{"formula": "monoclinic C12H6Cl4", "sg": "C2/c", "xc": "r²SCAN with spin–orbit coupling", "spin-orbit-induced spin splitting in the valence band [meV]": 0.00, "coefficient α of the SOC-induced valence-band spin splitting [eV Å]": 0.00, "conduction-band spin splitting [meV]": 0.00, "spin-splitting strength α in the conduction band [eV Å]": 0.00}